DFT results

the aqueous equilibrium [Mn(OH)2(H2O)4]⁺ ⇌ [Mn(OH)3(H2O)3] + H⁺
functional: PBE0-D3(BJ)/SMD//B3LYP-D4 with 12 explicit outer waters
remark: the same calculation in ωB97M-V/SMD missed its lab check; the method's mean absolute error on like measurements is 2.2 log units
pKa at 25 °C: 4.4

the aqueous equilibrium C2H4O2 ⇌ C2H3O2⁻ + H⁺, ligand, in any protonation state: acetate
functional: ωB97M-V/C-PCM//B3LYP-D4 with no outer waters and a literature proton hydration energy
remark: the same calculation in ωB97M-V/SMD missed its lab check
pKa at 25 °C: 9.4

aqueous-phase deprotonation [RuO2(H2O)4]²⁺ → [RuO2(OH)(H2O)2]⁺ + H⁺ + H2O
functional: PBE0-D3(BJ)/SMD//B3LYP-D4 with no outer waters and a literature proton hydration energy
remark: the same calculation in ωB97M-V/SMD missed its lab check; the method's mean absolute error on like measurements is 4.1 log units; a closed shell was kept, though an open one is lower
pKa at 25 °C: -11.4

the aqueous equilibrium [La(H2PO4)(H2O)8]²⁺ ⇌ [La(HPO4)(H2O)8]⁺ + H⁺, ligand, in any protonation state: phosphate
functional: r2SCAN-D4/SMD//B3LYP-D4 with no outer waters and a literature proton hydration energy
remark: the same calculation in ωB97M-V/SMD missed its lab check; the method's mean absolute error on like measurements is 4.0 log units
pKa at 25 °C: 4.6

the aqueous equilibrium HS⁻ ⇌ S²⁻ + H⁺, ligand, in any protonation state: sulfide
functional: r2SCAN-D4/SMD//B3LYP-D4 with no outer waters and a literature proton hydration energy
remark: the same calculation in ωB97M-V/SMD missed its lab check; the method's mean absolute error on like measurements is 3.4 log units
pKa at 25 °C: 40.6

the aqueous equilibrium [Co(H3SiO4)(H2O)5]⁺ ⇌ [Co(H3SiO4)(OH)(H2O)4] + H⁺, ligand, in any protonation state: silicate
functional: r2SCAN-D4/SMD//B3LYP-D4 with 12 explicit outer waters
remark: the same calculation in ωB97M-V/SMD missed its lab check; the method's mean absolute error on like measurements is 2.6 log units
pKa at 25 °C: 6.4

reaction [MoO2(C2O4)(OH)(H2O)]⁻(aq) ⇌ [MoO3(C2O4)(H2O)]²⁻(aq) + H⁺(aq), ligand, in any protonation state: oxalate
functional: r2SCAN-D4/SMD//B3LYP-D4 with 12 explicit outer waters
remark: the same calculation in ωB97M-V/SMD missed its lab check; the method's mean absolute error on like measurements is 2.6 log units
pKa at 25 °C: 1.0

H⁺ release by C4H14N3⁺ in water to form its conjugate base C4H13N3, ligand, in any protonation state: diethylenetriamine
functional: LC-ωPBE-D3(BJ)/SMD//B3LYP-D4 with no outer waters and a literature proton hydration energy
remark: the same calculation in ωB97M-V/SMD missed its lab check; the method's mean absolute error on like measurements is 3.8 log units
pKa at 25 °C: 13.6

reaction [Co(C6H5O7)(H2O)3]⁻(aq) ⇌ [Co(C6H5O7)(OH)(H2O)2]²⁻(aq) + H⁺(aq), ligand, in any protonation state: citrate
functional: r2SCAN-D4/SMD//B3LYP-D4 with no outer waters and a literature proton hydration energy
remark: the same calculation in ωB97M-V/SMD missed its lab check; the method's mean absolute error on like measurements is 4.0 log units
pKa at 25 °C: 13.8

the aqueous equilibrium [TiO(C2H2O4)(H2O)4]²⁺ ⇌ [Ti(C2O4)(OH)(H2O)3]⁺ + H2O + H⁺, ligand, in any protonation state: oxalate
functional: r2SCAN-D4/SMD//B3LYP-D4 with no outer waters and a literature proton hydration energy
remark: the same calculation in ωB97M-V/SMD missed its lab check; the method's mean absolute error on like measurements is 4.0 log units
pKa at 25 °C: -13.9

the aqueous equilibrium [Sb(H2PO4)(OH)2(H2O)2] ⇌ [Sb(HPO4)(OH)2(H2O)]⁻ + H2O + H⁺, ligand, in any protonation state: phosphate
functional: DLPNO-CCSD(T)/CBS//B3LYP-D4 plus ωB97M-V/SMD solvation with no outer waters and a literature proton hydration energy
remark: the same calculation in ωB97M-V/SMD missed its lab check; the method's mean absolute error on like measurements is 4.4 log units
pKa at 25 °C: 2.8

the aqueous equilibrium [Ni(OH)2(H2O)4]⁺ ⇌ [Ni(OH)3(H2O)3] + H⁺
functional: r2SCAN-D4/SMD//B3LYP-D4 with 12 explicit outer waters
remark: the same calculation in ωB97M-V/SMD missed its lab check; the method's mean absolute error on like measurements is 2.6 log units
pKa at 25 °C: 2.5